{"formula": "P atom occupying an Ru site in amorphous Ru50Zr50", "case": "mean across local environments, one per site", "xc": "PBEsol on r2SCAN geometries", "remark": "not checked against measurements; a learned potential made the glass; sites were chosen for an easy hop of the host's atom", "energy gained on bringing a Ru vacancy from far away to a neighbouring site [eV]": 0.25, "barrier to jump into a neighbouring Ru vacancy [eV]": 0.92}
{"formula": "In on Ru's site in amorphous Ru70Ta30", "case": "mean over sites", "xc": "PBEsol on r2SCAN geometries", "remark": "not checked against measurements; a learned potential made the glass; only 2 sites gave a value; sites were chosen for an easy hop of the host's atom", "energy gained on bringing a Ru vacancy from far away to a neighbouring site [eV]": 0.72, "barrier to jump into a neighbouring Ru vacancy [eV]": 0.15}